Calculated properties

DLPNO-CCSD(T)/CBS//B3LYP-D4 plus ωB97M-V/SMD solvation with no outer waters predicts that the aqueous equilibrium [InI(H2O)5]²⁺ + I⁻ ⇌ [InI2(H2O)4]⁺ + H2O (remark: the same calculation in ωB97M-V/SMD missed its lab check; the method's mean absolute error on like measurements is 9.5 log units) has a log₁₀ K_bind (25 °C) of 8.1.